First-principles data

With rev-vdW-DF2//r2SCAN+rVV10, we obtain for the reaction C3H7O* + H2 → iPrOH + H* at a full inhibitor layer of isopropanol (bound by iPrOH → C3H7O* + ½ H2; 3.4 per nm²) on bare Cu(111) surface (1.48 nm² supercell) (remark: r2SCAN+rVV10 missed its lab check on layers' densities and losses) a transition-state energy relative to the adsorbed state of 0.55 eV, an energy of the transition state with respect to the separated reactants of 0.48 eV, a reaction energy from the separated reactants to the adsorbed products of -0.30 eV, a reaction energy including product desorption, relative to the separated reactants of 0.18 eV and a desorption energy of the gaseous by-product of 0.47 eV. With transition-state theory on r2SCAN+rVV10, we obtain for the reaction Si-H* + HfCp(NMe2)3 → Si-NMe2* + HfH(C5H5)(NMe2)2 (HfCp(NMe2)3 = (cyclopentadienyl)tris(dimethylamido)hafnium) on (0001)-oriented β-Si₃N₄ surface exposing 6.0 Si-H sites/nm² and 6.0 NH sites/nm² (supercell area 1.50 nm², p_gas = 10 Pa) (remark: this method missed its lab check on sticking probabilities; with estimated vibrations) a log10(A / s⁻¹) for the reaction from the adsorbed state at 250 °C of 9.0 and a base-10 logarithm of the unimolecular rate constant from the adsorbed state in s⁻¹ at 250 °C of -7.0. Calculations on the reaction Si-H* + Hf(NEtMe)4 → Si-Hf(NEtMe)3* + HNEtMe (Hf(NEtMe)4 = tetrakis(ethylmethylamido)hafnium) on Si(100)-2×1 fully covered by H–Si–Si–NH₂ dimers with the same orientation along the row (1.18 nm² supercell) with optB88-vdW//r2SCAN+rVV10 (remark: r2SCAN+rVV10 missed its lab check on barriers; a lower path may exist; crowded by its periodic images) yield a transition-state energy relative to the adsorbed state of 1.09 eV and an energy of the transition state with respect to the separated reactants of -0.12 eV. Calculations on the reaction O-[C3H9Si]* + Si(NCO)4 → O-Si(NCO)3* + [C3H9Si]NCO at a full inhibitor layer of (dimethylamino)trimethylsilane (bound by SiMe3(NMe2) + H* → SiC3H9* + C2H7N; 2.8 per nm²) on amorphous SiO₂ with 4.1×10¹⁴ OH/cm² (supercell area 1.45 nm², p_gas = 10 Pa) with transition-state theory on rev-vdW-DF2//r2SCAN+rVV10 (remark: not checked against measurements; an unconfirmed saddle; one patch of a glass that a learned potential made; the slab has a lower form; with estimated vibrations) yield an Arrhenius activation energy at 250 °C, relative to the adsorbed state of 2.37 eV, a base-10 logarithm of the unimolecular rate constant from the adsorbed state in s⁻¹ at 250 °C of -12.8, a log10 of the rate constant of the reverse reaction in s⁻¹ at 250 °C of -10.6 and a log10 of the reaction probability at 250 °C of -25.9. With r2SCAN+rVV10, we obtain for the reaction [C6H6N]* + Hf(NO3)4 → NO3* + [C6H6N]Hf(NO3)3 at a full inhibitor layer of aniline (bound by aniline + OH* → C6H6N* + H2O; 4.2 per nm²), less one molecule per cell, on amorphous HfO2 with 6.7 OH per nm² (1.19 nm² cell) (remark: not checked against measurements; in the adsorbed product the ligand only bridges to the surface; one patch of a glass that a learned potential made) a reaction energy from the separated reactants to the adsorbed products of -0.70 eV. With rev-vdW-DF2//r2SCAN+rVV10, we obtain for the reaction [C4H10O3Si]H* + HfCp(NMe2)3 → [C4H10O3Si]Hf(C5H5)(NMe2)2* + HNMe2 (HfCp(NMe2)3 = (cyclopentadienyl)tris(dimethylamido)hafnium) at a full inhibitor layer of butyltrihydroxysilane (bound by Si(nBu)(OH)3 → SiC4H11O3* + ½ H2; 5.4 per nm²), less one molecule per cell, on bare W(110) surface (1.48 nm² supercell) (remark: not checked against measurements; a product has no bond to the surface, and might desorb; the reference layer relaxed to a lower form) a reaction energy from the separated reactants to the adsorbed products of 0.48 eV. Calculations on the reaction [CH2O3S]H* + RuO4 → [CH2O3S]ORuO2(OH)* at a full inhibitor layer of methanesulfonic acid (bound by MeSO3H → CH3SO3* + ½ H2; 5.6 per nm²) on pristine (100) surface of TiN (supercell area 1.78 nm², p_gas = 10 Pa) with transition-state theory on optB88-vdW//r2SCAN+rVV10 (remark: not checked against measurements; an unconfirmed saddle; its electronic state is in doubt; with estimated vibrations) yield a log10 of the rate constant of the reverse reaction in s⁻¹ at 250 °C of -3.3 and a log10 of the reaction probability at 250 °C of -13.9. Calculations on MoO2Cl2 adsorbed on hydroxylated hexagonal La₂O₃(0001) (10.0 OH/nm²) (supercell area 1.20 nm², p_gas = 10 Pa) with transition-state theory on rev-vdW-DF2//r2SCAN+rVV10 (remark: not checked against measurements; includes a surface proton's move; the slab has a lower form; the surface has many forms, and lower ones may exist) yield a log10 of the equilibrium fractional coverage of the molecular (non-dissociated) precursor state at 250 °C, ignoring its reactions of 0.0. Calculations on the reaction Ru(tmm)(CO)3 → C7H5O3Ru* + H* (by C-H scission; Ru(tmm)(CO)3 = tricarbonyl(trimethylenemethane)ruthenium) at a full inhibitor layer of 1-hexene (bound by BuCHCH2 → C6H11* + ½ H2; 4.4 per nm²) on bare Ru(0001) surface (1.57 nm² supercell) with optB88-vdW//r2SCAN+rVV10 (remark: not checked against measurements; the inhibitors move aside, over an unknown barrier) yield a reaction energy from the separated reactants to the adsorbed products of 0.99 eV. With transition-state theory on HSE06-D3(BJ)//r2SCAN+rVV10, we obtain for the reaction O-[C10H23Si]* + MoO2Cl2 → O-MoOCl2(O[C10H23Si])* at a full inhibitor layer of (dimethylamino)dimethyl(octyl)silane (bound by SiMe2(nOct)(NMe2) + H* → SiC10H23* + C2H7N; 2.7 per nm²), less one molecule per cell, on amorphous Al₂O₃ with 7.2×10¹⁴ OH/cm² (supercell area 1.11 nm², p_gas = 10 Pa) (remark: not checked against measurements; one patch of a glass that a learned potential made; the product can fall back, so it assumes a further step that takes 1 s; the slab has a lower form; with estimated vibrations) a log10 of the net rate per site in s⁻¹ at 250 °C, ignoring competing reactions of -6.6, a log10 of the net rate per site in s⁻¹ at 400 °C, ignoring competing reactions of -8.0 and a log10 of the net rate per site in s⁻¹ at 550 °C, ignoring competing reactions of -9.4. Calculations on H2 adsorbed on a full inhibitor layer of C6H6 (bound by C6H6 → C6H5* + ½ H2; 2.6 per nm²) on bare Mo(110) surface (1.54 nm² supercell) with r2SCAN+rVV10 yield a smallest adsorbate–substrate H–H separation of 2.37 Å and an adsorbate net charge from Bader analysis of -0.01 e.